{"formula": "SrPtPdGa2", "sg": "I-4m2", "xc": "SOGGA", "V/N [A^3/atom]": 19.1}